Computed values

At the DFT-HSE06 level, N replacing O near the interface of an amorphous HfO2 layer on amorphous InGaZn4O7 (a-HfO2 side, 0.7 Å from interface 2, site with 3 Hf nearest neighbors) (remark: one site in one model; one charge is only metastable; not converged with the cell's size; this method missed its lab check; includes rebonding) shows a vertical charge transition level above the VBM of amorphous InGaZn4O7 (charge 0 → +1) of 0.23 eV, an ionic relaxation energy in charge state +1 after a vertical transition from charge state 0 of 2.25 eV and a ΔQ between the relaxed geometries of charge states +1 and 0 of 22.5 amu^½ Å.